First-principles data

InAg3Mg4 (space group P4/mmm) by PBEsol => average DOS within approximately ±0.4 eV of the Fermi level 0.281 states/eV per atom
Ca4Sr3 (space group I4/mmm), (001) face, film 15.1 angstroms in thickness by WC => average DOS within approximately ±0.2 eV of the Fermi level 1.081 states/eV per atom
ZrHf2Ba2O8 (space group C2/m) by PBEsol => electron effective mass 1.24 m_0
Al3GaIn2Sb6 (space group P-4m2), neutral Al self-interstitial, supercell size: 24 atoms by r2SCAN (remark: doubtful) => total spin magnetic moment of the cell 0.197 μ_B, maximum atom-resolved spin moment 0.043 μ_B
Au3Ba4 (space group R-3m), (10-11) face, film 9.4 angstroms in thickness by PBEsol => workfunction 2.44 eV
alpha-Sr2VO4 (space group I4/mmm), (100) surface, 7.6 Å film by r²SCAN+rVV10 => net spin moment 0.14 μB per atom
CuTi5Sb2 (space group I4/mcm), Hf-for-Ti substitution (6-fold site), dopant: Hf, 5% by PBEsol => average DOS within approximately ±0.4 eV of the Fermi level 1.167 states/eV per atom
WGe2 (space group Fmmm) by PBEsol => mean atomic volume 14.9 Å^3/atom
Hf4Co7Ge6 (space group Im-3m), Ni substituting for Co (6-fold site), 14.3% Ni by r2SCAN => average DOS within approximately ±0.4 eV of the Fermi level 0.548 states/eV per atom
Sn2Sb2Te5 (space group P-3m1) by rev-vdW-DF2 => computed E_gap (HOMO-LUMO) 0.137 eV
AuPd2Ba (space group R-3m), (10-10) face, film 8.0 angstroms in thickness by HISS => computed band gap 0.00 eV
Mg2Zr2Ti (space group I4/mmm) by PBEsol => average DOS within approximately ±0.4 eV of the Fermi level 0.746 states/eV per atom
AuPtFe2 (space group P4/mmm), (110) face, film 5.7 angstroms in thickness by PBEsol => average distance from each atom to its closest neighbor 2.623 Å, distance between the top and bottom atomic planes of the slab 3.962 Å, minimum interatomic distance 2.560 Å
BaNi2Ga2 (space group I4/mmm), (100) surface, 6.2 Å film by HSEsol => workfunction 3.28 eV
CrLiSe2 (space group P-3m1), (11-20) face, film 10.9 angstroms in thickness by HSE06 => ionization potential (IP) 5.75 eV
Pb6STe5 (space group P-1), neutral Cu interstitial, vs. pure elements, 24 atoms/cell by SCAN+rVV10 (remark: doubtful: it includes the strain energy of another functional's geometry) => ΔEf 1.06 eV
scheelite-type YVO4 (space group I41/a), Te substituting for Y, 1 in 4 by PBEsol => computed E_gap (HOMO-LUMO) 0.000 eV
CsF2 (space group I4/mmm) by HSE06 => mean atomic volume 21.9 Å^3/atom
PuCs2Cl6 (space group P-3m1), S-for-Cl substitution, 1 out of 18 by r2SCAN (remark: doubtful: the cells may be in different spin or electronic states, so their differences needn't come from the stated change) => substitutional energy 2.09 eV
Pd2Ni2PtLa (space group Cmmm) by MACE-MPA-0 (machine-learned potential) => G_VRH 56.05 GPa, modulus of elasticity (Hill average) 147.1 GPa, excess enthalpy over a mechanical mixture of Cmmm LaPtPd4 and Cmmm LaPtNi4 20.85 meV/atom, polycrystalline Poisson's ratio ν (Hill average) 0.312, polycrystalline P-wave velocity 4.403 km s⁻¹, polycrystalline transverse sound velocity 2.301 km s⁻¹
HgP2 (space group P43212) by PBEsol => formation energy -0.01 eV atom⁻¹
Y3AlSe2 (space group Immm), (001) surface, 6.3 Å film by r2SCAN (remark: doubtful: the average over energy may be far from the value at the Fermi level itself, and can even change the other way) => average DOS within approximately ±0.2 eV of the Fermi level 0.364 states/eV per atom
Al4CuRuW2 (space group Pmm2), neutral Cu-on-W antisite defect (14-fold site), supercell size: 32 atoms by r2SCAN => average DOS within approximately ±0.4 eV of the Fermi level 0.420 states/eV per atom
InBaSb (space group Pnma), Bi-for-Sb substitution, 1 out of 8 by r²SCAN+D3(BJ)-ATM+SOC (remark: doubtful: it includes the strain energy of another functional's geometry) => substitutional energy 0.34 eV